Crystal & Space group & Method & Result \\
\hline
Cu2CdSnTe2S2 & Fmm2 & Boltzmann equation in r2SCAN & fraction of the phonon thermal conductivity carried by interband tunneling at 300 K (r2SCAN BTE) 2.20 %; mode-averaged phonon linewidth normalized by frequency at 300 K with the r2SCAN meta-GGA 3.1 % \\
Ba₄Nb₂O₉ & P6̄ & r2SCAN & modulus of elasticity in shear 34 GPa; Young's modulus E 90 GPa \\
Ti₂P & Pnma & r2SCAN, intrinsic part, bands filled at 300 K & unconventional spin Hall conductivity (r²SCAN, spin polarisation along the spin flow) 19 ħ/e S/cm; spin Hall conductivity (r2SCAN) -44 ħ/e S/cm \\
HfCu₂Al₅ & I4/mmm & r2SCAN & magnetic moment per atom 0.00 μ_B/atom \\
In₂Ga₄O₉ & P3̄c1 & r2SCAN+rVV10 & modulus of elasticity in shear 86 GPa; Young's modulus E 227 GPa \\
Ho₄Ir₇Ge₆ & Im3̄m & r2SCAN & ΔE_f -0.97 eV atom⁻¹ \\
hexagonal InGaO₃ & - & full matrix elements in PBEsol, on HSE06's bands & mobility of electrons from a full-matrix-element calculation 360 cm²/(V s) \\
rutile GeO2 & P42/mnm & r2SCAN & lattice contribution to the thermal conductivity at 300 K, maximized over direction (Boltzmann equation, r2SCAN functional) 62.30 W m⁻¹ K⁻¹ \\